Simulation summary

Q: What does r2SCAN+U, an upper bound give for tetragonal calcium magnesium titanium oxide CaMg₃₀TiO₃₂ (P4/mmm, tetragonal)?
A: The depth of the polar well is 0.0 meV per atom and the barrier to reversing the polarisation is 0.0 meV per atom.

Q: What does r2SCAN, an upper bound give for orthorhombic rubidium bismuth fluoride RbBiF₄ (Pnma, orthorhombic)?
A: The depth of the polar well is 0.0 meV per atom and the barrier to reversing the polarisation is 0.0 meV per atom.

Q: What does r2SCAN, an upper bound give for rhombohedral LiSbO₃ (R3c, rhombohedral)?
A: The depth of the polar well is 12.2 meV per atom and the barrier to reversing the polarisation is 12.2 meV per atom.

Q: What does r2SCAN, an upper bound give for orthorhombic rubidium titanium fluoride RbTiF₅ (Imma, orthorhombic)?
A: The depth of the polar well is 0.0 meV per atom and the barrier to reversing the polarisation is 0.0 meV per atom.

Q: What does r2SCAN+U+rVV10, an upper bound give for monoclinic LiCaMgFeO₄ (P2₁/m, monoclinic)?
A: The depth of the polar well is 0.0 meV per atom and the barrier to reversing the polarisation is 0.0 meV per atom.